We ran PET-MAD-S 1.6+D3(BJ) (machine-learned potential) on ScInTe3 (P21/m) and found that its ΔEf is -0.95 eV atom⁻¹.
We ran HSE06 hybrid DFT on cubic Bi₃Rh₄Nb₄Sb (P4̄3m, no. 215) and found that its ΔEf is -0.33 eV atom⁻¹.
We ran r²SCAN+SOC on tetragonal Zn₃AuCdRh (I4/mmm, no. 139) and found that its ΔEf is -0.24 eV atom⁻¹.
We ran MACE-MPA-0 (machine-learned potential) on tetragonal InNbZr₂ (P4/mmm, no. 123) and found that its ΔEf is -0.18 eV atom⁻¹.